## BaPtZn (space group P6₃/mmc), +2% uniaxial deformation along [112̄0], cell otherwise fixed
PET-OMat-S (machine-learned potential) results
minimum optical phonon frequency ω_min at the Γ point (imaginary modes negative): 42.71 cm-1

## CaRhSi (space group P4/nmm)
PBEsol results
formation energy per atom: -0.9 eV atom⁻¹

## BrCa₃ClS₂ (space group Cm)
PBEsol results
minimum optical phonon frequency ω_min at the Γ point (imaginary modes negative): 80.64 cm-1
direction-averaged optical dielectric constant: 3.872
orientationally averaged refractive index in the long-wavelength limit: 1.968

## ordered Sc₀.₅Al₀.₅N (space group P3m1), 2.5 GPa
LDA results
volume: 12 Å^3/atom